crystal & system & functional & remark & Bader charge on O in the ground state [e] & O Bader charge (core-hole state, incl. hole charge) [e] \\
\hline
bare monoclinic HfO2(001) & surface O atom (bonded to Hf, and to Al of the adsorbate; 0.7 Å above the adsorbate-free surface's top heavy atom) beside reacted AlCl3 (split into AlCl2 (on Hf and O) and Cl (on Hf)), coverage 0.95 per nm² & r2SCAN on r2SCAN+rVV10 geometries & the surface is metastable, as it has a lower form; other products may be lower & -1.40 & -0.80 \\